We ran r2SCAN+rVV10 on Pca2₁ ZrO2 with 6.25% La on cation sites, compensated by vacancies on 1.56% of O sites ((001)-oriented film at +2% biaxial strain, single Zr30La2O63 special quasirandom structure) (remark: not checked against measurements) and found that its calculated band gap (counting any defect levels) is 3.79 eV.

We ran HSE06 on r2SCAN+rVV10 geometries on polar orthorhombic (Pca21) ZrO2 ((111) film at +1% biaxial strain, uniform polarization reversal with oxygen crossing the cation planes, through Pbcm) and found that its calculated band gap (at the transition state) is 5.48 eV.

When La–Ce co-doped polar o-phase ZrO2 (Pca2_1) with La on 6.25% and Ce on 3.12% of cation sites, compensated by vacancies on 1.56% of O sites (σ = 0, Zr29La2CeO63 SQS (one configuration), homogeneous P reversal through Pbcm, O anions traversing the metal planes) is calculated with HSE06 on r2SCAN+rVV10 geometries, the calculated band gap (at the transition state) is 3.71 eV.

When the Ruddlesden–Popper (RP) compound Ca2TiO4 (P42/ncm film in (001) orientation, strained +2% along both in-plane directions) is calculated with r2SCAN+rVV10 (remark: not checked against measurements), the calculated band gap is 2.57 eV.

When Pca2₁ ZrO2 with 6.25% Fe on cation sites, compensated by vacancies on 1.56% of O sites (zero stress, one Zr30Fe2O63 special quasirandom structure (SQS)) is calculated with HSE06 (remark: not checked against measurements), the calculated band gap (counting any defect levels) is 4.01 eV.

When a heterobilayer with MoS2 on top of polar CuGaP2Se6 (2×2 on 1×1 supercell, polar layer strained to match, polarization pointing away from MoS2, which sits on the Cu-free side) is calculated with HSE06 on r2SCAN+rVV10 geometries (remark: not checked against measurements), the calculated band gap is 1.83 eV.

When perovskite NdLuO3 is calculated with HSE06 on r2SCAN+rVV10 geometries (remark: 4f levels left out), the calculated band gap is 6.52 eV.

We ran HSE06 on r2SCAN+rVV10 geometries on Pca2₁ ZrO2 with 6.25% Y on cation sites, compensated by vacancies on 1.56% of O sites ((001) film biaxially strained by +3%, one Zr30Y2O63 SQS, P reversal in 32 f.u., lowest path found, path unconstrained) and found that its calculated band gap (at the transition state) is 4.98 eV.

We ran HSE06 on r2SCAN+rVV10 geometries on a WSSe/MoSe2 heterobilayer with AbA CaC stacking (WSSe on top, Se-W-S from bottom to top) (stacking sequence read from the bottom up, capital letters denote anions, lattice-matched by strain) (remark: not checked against measurements) and found that its calculated band gap is 1.75 eV.

When wurtzite GaN co-doped with Ca (12.5% of cation sites) and Zr (12.5% of cation sites) (zero stress, one Ga36Ca6Zr6N48 special quasirandom structure (SQS)) is calculated with r2SCAN+rVV10 (remark: the same calculation in HSE06 missed its lab check), the calculated band gap (counting any defect levels) is 1.59 eV.

We ran HSE06 on r2SCAN+rVV10 geometries on layered hexagonal (held flat) GaN with Gd on 8.33% of the cation sites (clamped to the wurtzite phase's (0001) plane at +2% biaxial strain, one quasi-random Ga44Gd4N48 cell) (remark: this method missed its lab check; 4f levels left out) and found that its calculated band gap (counting any defect levels) is 2.72 eV.

We ran DD-PBE0 on r2SCAN+rVV10 geometries on rutile-type TiO2 with 2 Ga and 1 W substituted on the Ti sublattice per 8-formula-unit cell (space group C2, fully optimized lattice, most stable atomic arrangement found) (remark: not checked against measurements) and found that its calculated band gap is 3.30 eV.

When AlN in the NaCl (B1) structure containing 37.5% scandium on the metal sites (zero stress, one Al30Sc18N48 special quasirandom structure (SQS)) is calculated with HSE06 on r2SCAN+rVV10 geometries (remark: this method missed its lab check), the calculated band gap (counting any defect levels) is 2.33 eV.

We ran HSE06 on r2SCAN+rVV10 geometries on Sr-doped antipolar orthorhombic Pbca ZrO2 with 3.12% Sr on the cation sites and 1.56% charge-compensating O vacancies on the O sites (Zr31SrO63 SQS supercell, one configuration, matched to the polar phase's (111) plane at +3% biaxial strain, own lowest-energy orientation) (remark: not checked against measurements) and found that its calculated band gap (counting any defect levels) is 5.21 eV.

We ran DD-PBE0 on r2SCAN+rVV10 geometries on perovskite CaTiO3 ((110) film at 0% biaxial strain, space group P-1) (remark: not checked against measurements) and found that its calculated band gap is 3.83 eV.

When wurtzite AlN co-doped with Zn (16.7% of cation sites) and Zr (16.7% of cation sites) ((0001)-oriented film at -3% biaxial strain, single Al32Zn8Zr8N48 special quasirandom structure) is calculated with r2SCAN (remark: the same calculation in HSE06 missed its lab check), the calculated band gap (counting any defect levels) is 2.06 eV.

When tetragonal (P42/nmc) HfO2 with La on 6.25% of the cation sites and compensating vacancies on 1.56% of the O sites (clamped to the polar phase's (001) plane at -3% biaxial strain, in its own lowest orientation, one quasi-random Hf30La2O63 cell) is calculated with HSE06 on r2SCAN+rVV10 geometries (remark: not checked against measurements; the tetragonal cell is distorted, and is tetragonal only on average), the calculated band gap (counting any defect levels) is 5.78 eV.

We ran r2SCAN on gallium-doped wurtzite Zn0.67Mg0.33O (12.5% of the cation sites) with 6.25% compensating cation vacancies (zero stress, one Zn23Mg16Ga6O48 special quasirandom structure (SQS)) (remark: the same calculation in HSE06 missed its lab check) and found that its calculated band gap (counting any defect levels) is 1.86 eV.

When a (001) superlattice of anatase TiO2 and SnO2 (3 and 1 cation planes in turn, stress-free, space group P-4m2) is calculated with PBEsol (remark: not checked against measurements), the calculated band gap is 2.14 eV.

We ran PBEsol on wurtzite GaN with Zr on 18.8% of the cation sites and compensating vacancies on 6.25% of the cation sites (stress-free, one quasi-random Ga36Zr9N48 cell) (remark: the same calculation in HSE06 missed its lab check) and found that its calculated band gap (counting any defect levels) is 1.45 eV.

We ran HSE06 on r2SCAN+rVV10 geometries on Lu,Ta-codoped polar orthorhombic ZrO2 (Pca2₁) with 3.12% Lu and 3.12% Ta on the cation sites (at zero stress, one Zr30LuTaO64 SQS realization, spatially uniform switching, roles of polar and spacer layers exchanged) (remark: the band's highest image may be no saddle; another path to the same state is lower) and found that its calculated band gap (at the transition state) is 5.88 eV.

When wurtzite Al0.67Sc0.33N containing 16.7 at.% gadolinium relative to total cations (zero stress, one Al24Sc16Gd8N48 special quasirandom structure (SQS)) is calculated with HSE06 on r2SCAN+rVV10 geometries (remark: this method missed its lab check; 4f levels left out), the calculated band gap (counting any defect levels) is 3.84 eV.

We ran HSE06 on r2SCAN+rVV10 geometries on w-GaN ((0001) film, biaxial in-plane strain of -2%) (remark: this method missed its lab check) and found that its calculated band gap is 3.35 eV.

When polar orthorhombic (Pca21) HfO2 with uncompensated vacancies on 4.69% of the O sites (stress-free, Hf32O61 cell) is calculated with HSE06 (remark: not checked against measurements), the calculated band gap (counting any defect levels) is 1.74 eV.